First-principles data

optB86b-vdW run on bilayer of α-In2Se3-type Ga2Te3 (fourfold side up) on α-In2Se3-type Ga2Te3 (fourfold side down) in AbBcA CaBbC stacking, sites lettered from the bottom, anions in capitals (remark: not checked against measurements; rough, as the gap is nearly or fully closed; a layer's own planes slip at some shifts, so it may keep its form only by symmetry; a layer's own planes begin to slip between the stable stackings; sensitive to the choice of valence shells) finished: energy relative to the AbBcA BcAaB stacking = 24.19 meV per unit cell